When ordered Y2S2.5Te0.5 (space group C2/m) is calculated with r2SCAN, the mean distance from the Y site to its 6 nearest neighbours is 2.827 Å. When barium yttrium tantalate (space group C2/m) is calculated with HSE06, the mean distance from the Y site to its 6 nearest neighbours is 2.240 Å. When Y4InGaN6 (space group P2/m) is calculated with HSE06, the mean distance from the Y site to its 6 nearest neighbours is 2.399 Å. We ran r2SCAN on Ba2Y2Ag2SeS5 (space group Cm) and found that its mean distance from the Y site to its 6 nearest neighbours is 2.794 Å.